Computed values

With r2SCAN+D3(BJ)-ATM, we obtain for Pt2Pd3Cu (P4/mmm, no. 123) an E_f of -0.1 eV/atom.

With vdW-DF-C09, we obtain for Pb2TiSiO6 (P4/mmm, no. 123) (remark: doubtful: it includes the strain energy of another functional's geometry) an E_f of -2.3 eV/atom.

With PET-MAD-S 1.6 (machine-learned potential), we obtain for FrK2Hg3Sb2 (R-3m, no. 166) an E_f of -0.3 eV/atom.

With PET-OMat-S (machine-learned potential), we obtain for GdCoPbSi2 (Aem2, no. 39) an E_f of -0.3 eV/atom.

Calculations on FeRu7 (Fm-3m) with PET-OMat-S (machine-learned potential) yield an E_f of 0.1 eV/atom.

With r2SCAN meta-GGA, we obtain for MgMnSi (P4/nmm) an E_f of -0.2 eV/atom.

Calculations on Au2CuSn4 (R-3m, no. 166) with AM05 yield an E_f of -0.1 eV/atom.

With r2SCAN-L, we obtain for SrNiAgSi (R3m, no. 160) (remark: doubtful: it includes the strain energy of another functional's geometry) an E_f of -0.2 eV/atom.

With TM, we obtain for BaAgNaSe2 (Cmme, no. 67) an E_f of -1.1 eV/atom.

Calculations on Ru5CoNi2 (I4/mmm) with DFT (PBEsol) yield an E_f of 0.2 eV/atom.

With OFR2, we obtain for indium germanate (In2Ge2O7) (P43212, no. 96) (remark: doubtful: it includes the strain energy of another functional's geometry) an E_f of -1.7 eV/atom.

With DFT (PBEsol), we obtain for Ge2SnO4 (C2/m, no. 12) an E_f of -1.4 eV/atom.

Calculations on Ba2GaSb2 (Cmc21, no. 36) with PET-MAD-S 1.6 (machine-learned potential) yield an E_f of -1.0 eV/atom.

With DFT (PBEsol), we obtain for BaSrGeS4 (P21/m, no. 11) an E_f of -1.5 eV/atom.

Calculations on Zr2CrMnFe2 (Cmcm, no. 63) with DFT (PBEsol) yield an E_f of -0.2 eV/atom.

With WC, we obtain for Na3TaSe4 (I-42m, no. 121) (remark: doubtful: it includes the strain energy of another functional's geometry) an E_f of -0.9 eV/atom.

With revTPSS, we obtain for vanadium dioxide (VO2) (P21/c, no. 14) (remark: doubtful: it includes the strain energy of another functional's geometry) an E_f of -2.3 eV/atom. When it is measured, the formation enthalpy is -713.8 kJ/mol (monoclinic, 298 K).

Calculations on WMoRuCo5 (C2, no. 5) with HSE06 hybrid DFT (remark: doubtful: it includes the strain energy of another functional's geometry) yield an E_f of 0.5 eV/atom.

With PET-MAD-S 1.6 (machine-learned potential), we obtain for ScAuSn (P63/mmc) an E_f of -0.6 eV/atom.

With r2SCAN meta-GGA, we obtain for Pd3Sn4 (R-3m) an E_f of -0.4 eV/atom.

With r2SCAN meta-GGA, we obtain for BeMnSe2 (I-42d) an E_f of -0.9 eV/atom.

Calculations on YTlSe2 (R-3m, no. 166) with DFT (PBEsol) yield an E_f of -1.4 eV/atom.

Calculations on Sc2Te2Se (Immm, no. 71) with DFT (PBEsol) yield an E_f of -1.3 eV/atom.

Calculations on CaMnF6 (P312, no. 149) with DFT (PBEsol) yield an E_f of -2.9 eV/atom.

With DFT-LDA, we obtain for ZrCu2Pb (P63/mmc, no. 194) (remark: doubtful: it includes the strain energy of another functional's geometry) an E_f of -0.1 eV/atom.

Calculations on Cs2CuSbCl6 (Fm-3m, no. 225) with GAM yield an E_f of -1.3 eV/atom.

Calculations on InAl3AsSb3 (Pmm2, no. 25) with DFT (PBEsol) yield an E_f of -0.1 eV/atom.

With OFR2, we obtain for Sc4CoAu2Ga (R-3m, no. 166) (remark: doubtful: it includes the strain energy of another functional's geometry) an E_f of -0.6 eV/atom.

With r2SCAN meta-GGA, we obtain for Sc4AsTeSeS (Imma, no. 74) (Imma order with 50% unlike pairs) an E_f of -1.8 eV/atom.

With MACE-MPA-0 (machine-learned potential), we obtain for Hf8CoPd3 (P4/mmm, no. 123) an E_f of -0.5 eV/atom.

Calculations on AgZrPd2 (P63/mmc, no. 194) with vdW-DF-cx yield an E_f of -0.4 eV/atom.

With HSE06 hybrid DFT, we obtain for TaNb4CrC3 (Cm, no. 8) (remark: doubtful: it includes the strain energy of another functional's geometry) an E_f of -0.4 eV/atom.